Crystal  Symmetry  Case  lab value  Functional  Remark  Result
CaCl2  Pbcn  -  CaCl2 (Pnnm): band gap 10.5 eV (single crystal, XPS and quantum yield)  r2SCANh  -  calculated max. energy gap near E<sub>F</sub> 7.051 eV; calculated HOMO-LUMO energy gap ΔE<sub>HL</sub> 7.051 eV
ilmenite-type ZnGeO3  R-3  -  -  rSCAN  -  calculated max. energy gap near E<sub>F</sub> 3.162 eV; calculated HOMO-LUMO energy gap ΔE<sub>HL</sub> 3.162 eV
TlAlMo2O8  P-3m1  neutral O vacancy (1-fold site), 36-atom cell  -  GW (G₀W₀@r2SCAN)  doubtful  calculated max. energy gap near E<sub>F</sub> 3.626 eV
wurtzite gallium arsenide  P6<sub>3</sub>mc  hafnium substituting for gallium, 4.17% Hf  undoped GaAs (phase not stated): band gap 1.4 eV (n+ layer, rounded value)  LDA  -  calculated max. energy gap near E<sub>F</sub> 0.504 eV; calculated HOMO-LUMO energy gap ΔE<sub>HL</sub> 0.000 eV
w-BN  P63mc  Ni substituting for B, 1 in 36  undoped BN (hexagonal, P63/mmc): band gap 5.97 eV (single crystal)  HSE06  -  calculated max. energy gap near E<sub>F</sub> 3.203 eV; calculated HOMO-LUMO energy gap ΔE<sub>HL</sub> 2.350 eV; total spin magnetic moment of the cell 3 μB; maximum local spin moment 1.720 μB
Li<sub>4</sub>NpO<sub>5</sub>  I4/m  neutral hydrogen interstitial, 30-atom cell  -  HSE06  doubtful  calculated max. energy gap near E<sub>F</sub> 2.192 eV
BaPb<sub>2</sub>F<sub>5</sub>I  P4/nmm  -  -  HSE06  -  calculated max. energy gap near E<sub>F</sub> 3.870 eV; calculated HOMO-LUMO energy gap ΔE<sub>HL</sub> 3.870 eV
indium disilicate (In<sub>2</sub>Si<sub>2</sub>O<sub>7</sub>)  C2/m  -  -  MGGAC  -  calculated max. energy gap near E<sub>F</sub> 4.033 eV; calculated HOMO-LUMO energy gap ΔE<sub>HL</sub> 4.033 eV
Cs<sub>3</sub>Cl<sub>2</sub>Br  P-3m1  -  -  LDA  -  calculated max. energy gap near E<sub>F</sub> 4.133 eV; calculated HOMO-LUMO energy gap ΔE<sub>HL</sub> 4.133 eV
stannite Cu<sub>2</sub>HgGeS<sub>4</sub>  -  -  Cu2HgGeS4 (high-temperature orthorhombic, Pmn21): band gap 1.6 eV  HLE17  -  calculated max. energy gap near E<sub>F</sub> 0.724 eV; calculated HOMO-LUMO energy gap ΔE<sub>HL</sub> 0.724 eV
Li<sub>2</sub>CoGeS<sub>4</sub>  Pc  arsenic substituting for sulfur (site 1 of 4), 1 in 16  -  r2SCAN50  -  calculated max. energy gap near E<sub>F</sub> 4.176 eV; calculated HOMO-LUMO energy gap ΔE<sub>HL</sub> 4.176 eV; total spin magnetic moment of the cell 13 μB; maximum local spin moment 2.750 μB
Rb<sub>2</sub>Ba<sub>3</sub>Cu<sub>2</sub>Sb<sub>2</sub>S<sub>10</sub>  P-1  chlorine substituting for sulfur (next to 1 Sb), 1 in 20  -  r2SCAN+D4  -  calculated max. energy gap near E<sub>F</sub> 1.101 eV; calculated HOMO-LUMO energy gap ΔE<sub>HL</sub> 0.401 eV